DFT results

## Cs2AuPBr6 (P4/mmm)
PBEsol results
remark: doubtful: the k-mesh, or the interpolation on it, may be too coarse
density of states within about 0.2 eV of the Fermi level: 0.139 states/eV per atom